First-principles data

individual Sb atom on the (0001) surface of Re; r2SCAN+rVV10 (remark: not checked against measurements); adsorption energy relative to the free atom (negative = bound) -4.281 eV
a single Al adatom on diamond(111), with one H on each top C atom; rev-vdW-DF2 (remark: the same calculation in r2SCAN+rVV10 missed its lab check on metal adatoms); adsorption energy relative to the free atom (negative = bound) -0.280 eV
a single Ag adatom on Pt(100); RPBE (remark: the same calculation in r2SCAN+rVV10 missed its lab check on metal adatoms); adsorption energy relative to the free atom (negative = bound) -2.466 eV
individual F atom on the (0001) surface of Hf; r2SCAN+rVV10 (remark: not checked against measurements; the program warned about an electronic state; the slab's magnetism may be an artefact); adsorption energy relative to the free atom (negative = bound) -6.697 eV
a single Ge adatom on monolayer MoSe2; rev-vdW-DF2 (remark: not checked against measurements; functionals disagree on its spin); adsorption energy relative to the free atom (negative = bound) -1.226 eV
individual Os atom on the (111) surface of Ir; r2SCAN+rVV10 (remark: this method missed its lab check on metal adatoms; functionals disagree on its spin); adsorption energy relative to the free atom (negative = bound) -5.766 eV
Ag/NiAl(110) (single adatom, bare surface); r2SCAN+rVV10 (remark: this method missed its lab check on metal adatoms); adsorption energy relative to the free atom (negative = bound) -2.846 eV
single Ti atom adsorbed on Cu(110) at a biaxial strain of −3%; r2SCAN+rVV10 (remark: this method missed its lab check on metal adatoms; the adatom is metastable, as it's lower once it enters or rearranges the surface); adsorption energy relative to the free atom (negative = bound) -3.922 eV